DFT results

Calculations on rhombohedral Li2AuCl (lithium gold chloride) in R-3m with r2SCAN yield a density ρ of 5.82 g/cm3, a ΔE vs. competing phases of 178 meV atom⁻¹ and a cohesive energy of 3.09 eV/atom.
With r2SCAN+rVV10, we obtain for beta-palladium(II) chloride in R-3 a density ρ of 4.30 g/cm3, a ΔE vs. competing phases of 5 meV atom⁻¹ and a cohesive energy of 3.06 eV/atom. As measured, PdCl2 (phase not stated) has a density of 4.08 g/cm³ (291 K) and a cohesive energy of 2.83 eV per atom (heats of formation).
Calculations on rhombohedral Cs2RbAu3As2 (cesium rubidium gold arsenide) in R-3m with r2SCAN+rVV10 yield a density ρ of 7.12 g/cm3, a ΔE vs. competing phases of 32 meV atom⁻¹ and a cohesive energy of 3.05 eV/atom.
Calculations on orthorhombic LiCaAs (lithium calcium arsenide) in Pnma (spin-unpolarized) with PBE yield a density ρ of 3.25 g/cm3 and a cohesive energy of 3.23 eV/atom.
With r2SCAN, we obtain for hexagonal MoN (molybdenum mononitride) in P-6m2 (spin-unpolarized) a density ρ of 9.11 g/cm3, a cohesive energy of 5.67 eV/atom and a total DOS at the Fermi energy of 0.489 per eV per atom. As measured, MoN (hexagonal) has a density of 9.18 g/cm³ (theoretical density).
With r2SCAN, we obtain for tetragonal Ca-U-Os compound Ca2UOs2 in P4/mbm a density ρ of 10.22 g/cm3, a ΔE vs. competing phases of 154 meV atom⁻¹, a cohesive energy of 5.13 eV/atom and a total DOS at the Fermi energy of 0.66 per eV per atom.
Calculations on trigonal Li2Ba6Cd2S9 (lithium barium cadmium sulfide) in P3m1 with PBEsol yield a density ρ of 4.29 g/cm3.
Calculations on Mn3Ni8Sb5 in Pm-3m with r2SCAN yield a density ρ of 8.87 g/cm3, a ΔE vs. competing phases of 243 meV atom⁻¹, a cohesive energy of 3.77 eV/atom and a total DOS at the Fermi energy of 0.36 per eV per atom.
With r2SCAN+rVV10, we obtain for tetragonal BaMnSb2 (barium manganese antimonide) in I4/mmm a density ρ of 5.96 g/cm3, a cohesive energy of 3.63 eV/atom and a total DOS at the Fermi energy of 0.12 per eV per atom.
Calculations on tetragonal Ba-Bi compound Ba2Bi in I4/mmm with r2SCAN+rVV10 yield a density ρ of 6.04 g/cm3, a ΔE vs. competing phases of 20 meV atom⁻¹, a cohesive energy of 3.34 eV/atom and a total DOS at the Fermi energy of 0.41 per eV per atom.
With r2SCAN+rVV10, we obtain for monoclinic LiCuPtI6 (lithium copper platinum iodide) in C2 a density ρ of 6.17 g/cm3, a ΔE vs. competing phases of 31 meV atom⁻¹ and a cohesive energy of 2.72 eV/atom.
Calculations on monoclinic FeCr2Te4 (iron chromium telluride) in C2/m with r2SCAN+rVV10 yield a density ρ of 6.66 g/cm3, a ΔE vs. competing phases of 42 meV atom⁻¹, a cohesive energy of 3.52 eV/atom and a total DOS at the Fermi energy of 0.35 per eV per atom.
With PBE, we obtain for tetragonal NaHF2 (sodium bifluoride) in I4/m a density ρ of 1.42 g/cm3, a ΔE vs. competing phases of 41 meV atom⁻¹ and a cohesive energy of 3.63 eV/atom. Experimentally, NaHF2 (R-3m) has a density of 2.14 g/cm³.
With r2SCAN+U+rVV10, we obtain for monoclinic Rb2CoI4 (rubidium cobalt iodide) in P21/m a density ρ of 4.15 g/cm3 and a ΔE vs. competing phases of -32 meV atom⁻¹. Measurements on it find a density of 4.02 g/cm³ (Sr2GeS4 type, single crystal, measured density).
With r2SCAN+rVV10, we obtain for orthorhombic RhTeCl in Pmmn a density ρ of 6.33 g/cm3, a ΔE vs. competing phases of 56 meV atom⁻¹, a cohesive energy of 3.86 eV/atom and a total DOS at the Fermi energy of 0.20 per eV per atom.
Calculations on monoclinic LuTaO4 (lutetium tantalate) in P21 with r2SCAN yield a density ρ of 10.38 g/cm3, a ΔE vs. competing phases of 59 meV atom⁻¹ and a cohesive energy of 7.41 eV/atom. As measured, LuTaO4 (phase not stated) has a density of 9.75 g/cm³.